Simulation summary

Mg₃H₄O₅ [P3̄m1], +2% strain along the [11̄00] axis, no transverse cell relaxation
functional: PBEsol+D3
CBM effective mass: 0.42 mₑ

Zn₂SiGeN₄ [Pc], biaxially strained by +1% in the (001) plane
functional: PBEsol
CBM effective mass: 0.25 mₑ